First-principles data

Calculations on SnGa<sub>2</sub>Ir (space group Cmcm) with r²SCAN yield a field gradient Vzz (Ga) of -2.22 ×10²¹ V/m², a field gradient's asymmetry (Ga) of 0.65, a quadrupole coupling size (Ga) of 9.17 MHz, a highest NQR line (Ga) of 4.90 MHz, a field gradient Vzz (Sn) of 32.7 ×10²¹ V/m² and a field gradient's asymmetry (Sn) of 0.67.